First-principles data

1. CoCuSbAs [P3m1]: MACE-MPA-0 (machine-learned potential) arithmetic mean of the Voigt and Reuss shear moduli 34.23 GPa, isotropic Young's modulus in the Voigt–Reuss–Hill (VRH) scheme 92.39 GPa, elastic stiffness coefficient c11 163.1 GPa, elastic stiffness coefficient c12 86.45 GPa, elastic stiffness coefficient c13 65.23 GPa, elastic stiffness coefficient c33 161.2 GPa
2. SnSi₇GeC₇ [R3m]: LDA arithmetic mean of the Voigt and Reuss shear moduli 123.5 GPa, isotropic Young's modulus in the Voigt–Reuss–Hill (VRH) scheme 301.6 GPa, highest Γ-point phonon frequency of the simulation cell 756.6 cm-1, energy relative to the composition-weighted average of SnSi₇Ge₈ and SnSi₇C₈ in their I4̄m2 forms 275.8 meV atom⁻¹, ν_H 0.222, Vickers hardness predicted by an empirical model 18.64 GPa
3. Ba2SrPbO [P4/mmm]: PBE+D3(BJ) (remark: doubtful) arithmetic mean of the Voigt and Reuss shear moduli 29.18 GPa, isotropic Young's modulus in the Voigt–Reuss–Hill (VRH) scheme 69.94 GPa, ν_H 0.198, longitudinal wave velocity of the polycrystalline aggregate 3.566 km/s, polycrystalline transverse sound velocity 2.188 km/s, Debye temperature from elastic wave velocities 226.7 K
4. ordered In₀.₂₅Al₀.₅Ga₀.₂₅As₀.₇₅Sb₀.₂₅ [Cm]: GGA-PBEsol arithmetic mean of the Voigt and Reuss shear moduli 32.90 GPa, isotropic Young's modulus in the Voigt–Reuss–Hill (VRH) scheme 83.59 GPa, highest Γ-point phonon frequency of the simulation cell 357.1 cm-1, energy relative to the composition-weighted average of InGa₃As₃Sb and InAl₃As₃Sb in their Cm forms 11.15 meV atom⁻¹, ν_H 0.271, Vickers hardness predicted by an empirical model 4.967 GPa